Simulation summary

| Formula | Case | Functional | Length of the new Cl-Zr bond in the product [Å] |
|---|---|---|---|
| β-ZrF₄(100) bearing one additional ZrF₄ unit | ligand transfer F* + HCl → Cl* + HF, which hands Cl to the added Zr atom (originally bonded to 6 F), surface area of 1.54 nm² per cell | r2SCAN+rVV10 | 2.35 |